Computed values

| Formula | System | Method | Remark | Φ at 14.8 adsorbates per nm² [eV] | Mean Bader charge per adsorbate at 14.8 per nm² [e] |
|---|---|---|---|---|---|
| platinum (111) substrate carrying an adsorbed layer of atomic phosphorus | simulation cell of 1.29 nm² in the surface plane | rev-vdW-DF2 | the surface itself rearranges; may be far too high, as forms that rebuild the surface were set aside | 4.71 | 0.16 |